Formula  Functional  Remark  Result
I4/mcm Ta2Si(211) on P213 FeSi(100)  r²SCAN+rVV10  -  shortest nearest-neighbor distance across the interface 2.10 Å; interface dipole (ID) -0.192 eV
junction between InAs and InxAl1−xAs (x = 0.375), coherently strained to (001)-oriented In0.5Al0.5As  HSE06 + SOC  -  conduction band offset E_c(In0.375Al0.625As) − E_c(InAs) 0.872 eV; valence band offset E_v(InAs) − E_v(In0.375Al0.625As) 0.440 eV; theoretical bandgap of InAs 0.318 eV; theoretical bandgap of In0.375Al0.625As 1.63 eV
Co(10-10) [P6_3/mmc] with a NbIr3(100) [Pm-3m] overlayer  r²SCAN+rVV10  -  W_sep 4.90 J/m2; shortest nearest-neighbor distance across the interface 2.31 Å; Φ(NbIr3) − Φ(Co) 0.255 eV
film of RbPrSe2(10-14) [R-3m] on ZnTe(110) [F-43m]  r²SCAN+rVV10 with HSE06 band edges  4f levels left out  valence band offset E_v(RbPrSe2) − E_v(ZnTe) -0.650 eV; conduction band offset E_c(RbPrSe2) − E_c(ZnTe) -0.169 eV